Calculated properties

r2SCAN, against HSE06's band edges predicts that interstitial Ga in dolomite-type SrSn(BO3)2 (R-3) has a donor ionization energy ΔED from the conduction band edge of 2.14 eV, an acceptor ionization energy ΔEA from the valence band edge of 4.36 eV and a depth of the defect's deepest level from the nearer band edge of 2.44 eV.
r2SCAN+rVV10, against HSE06's band edges predicts that Ti on Ge's site in Ge4SeS3 (P-1) has a donor ionization energy ΔED from the conduction band edge of 0.96 eV, an acceptor ionization energy ΔEA from the valence band edge of 1.31 eV and a depth of the defect's deepest level from the nearer band edge of 0.67 eV.
r2SCAN+rVV10, against HSE06's band edges gives the Ni interstitial in tetragonal Sn2BeMgAs4 (I-4, #82) a donor ionization energy ΔED from the conduction band edge of 1.01 eV and a depth of the defect's deepest level from the nearer band edge of 0.26 eV.
a hydrogen-like model (on r2SCAN's band mass) gives La replacing Sr in Ruddlesden-Popper TiSr2O4 (I4/mmm, #139) (remark: a hydrogen-like estimate) a donor ionization energy ΔED from the conduction band edge of 0.00 eV and a depth of the defect's deepest level from the nearer band edge of 0.00 eV.